First-principles data

S/Ru(0001) with 1.3 S atoms nm⁻² adsorbed on the originally clean surface, 0.76 nm² supercell | r2SCAN+rVV10 (remark: from a provisional projection) | mean S-Ru ICOHP (added S bonded to 3 Ru, in an hcp hollow) -3.42 eV | mean S-Ru bond order ICOBI (added S bonded to 3 Ru, in an hcp hollow) 0.56